DFT results

When Na2S5(011) [Pnma] with a LiB3O5(100) [Pna21] overlayer is calculated with r2SCAN+rVV10, the work of separation per unit area is 0.46 J/m², the shortest distance across the interface is 2.30 Å and the interfacial dipole energy is -0.49 eV.
We ran r2SCAN+rVV10 on Ru5Si3(010) [Pbam] with a HfMo2(100) [Fd-3m] overlayer and found that its work of separation per unit area is 5.27 J/m², its shortest distance across the interface is 2.46 Å and its contact potential difference is -0.95 eV.
When P21/c La2SiO5(010) on R-3m YOF(0001) is calculated with r2SCAN+rVV10, the work of separation per unit area is 0.72 J/m², the shortest distance across the interface is 2.22 Å and the interfacial dipole energy is -0.19 eV.
We ran r2SCAN+rVV10 on Ir(111) on top of MgB2(10−11) (aluminium diboride type) (remark: this method failed its lab check) and found that its interface separation energy is 3.98 J/m², its min(W_sep, 2γ_metal) is 3.98 J/m² and its θc is 68 degrees.
When MgO(100) [Fm-3m] with a V2C(111) [Pbcn] overlayer is calculated with r2SCAN+rVV10 (remark: this method failed a lab check: work of separation), the work of separation per unit area is 1.55 J/m².
We ran r2SCAN+rVV10 on ScNi2(110) [Fd-3m] with a Nb5Se4(100) [I4/m] overlayer and found that its work of separation per unit area is 1.56 J/m², its shortest distance across the interface is 2.40 Å and its contact potential difference is 0.03 eV.
When Rh(001) on ZrO2(001) (tetragonal zirconia structure) is calculated with r2SCAN+rVV10 (remark: this method failed a lab check: a work of adhesion's change between two substrates), the interface separation energy is 1.79 J/m², the min(W_sep, 2γ_metal) is 1.79 J/m² and the θc is 115 degrees.
We ran r2SCAN+rVV10 on ScSb(100) [Fm-3m] with a NiGe(011) [Pnma] overlayer and found that its work of separation per unit area is 1.17 J/m², its shortest distance across the interface is 2.59 Å and its contact potential difference is 0.51 eV.